Q: What does SevenNet-0 (machine-learned potential) give for CuNdPb (space group #194) (remark: not the ground state)?
A: The bulk elastic modulus is 62 GPa.

Task: estimate the r²SCAN result for PdTa (space group #123).
Answer: bulk elastic modulus 222 GPa

Q: What does GGA-PBEsol give for C2MgSiTi4 (space group #187)?
A: The bulk elastic modulus is 129 GPa.

Q: What does GGA-PBEsol give for AuInPd2 (space group #123)?
A: The bulk elastic modulus is 167 GPa.

Task: estimate the PET-MAD-S 1.6 (machine-learned potential) result for CSiTiW (space group #160).
Answer: bulk elastic modulus 199 GPa

Task: estimate the GGA-PBEsol result for AgCdCuSe4Si (space group #82).
Answer: bulk elastic modulus 64 GPa

Q: What does PET-OMAD-S (machine-learned potential) give for O4SbTa (space group #36)?
A: The bulk elastic modulus is 70 GPa.

Task: estimate the PET-OMAD-S (machine-learned potential) result for Nb4Ta2Ti (space group #12).
Answer: bulk elastic modulus 147 GPa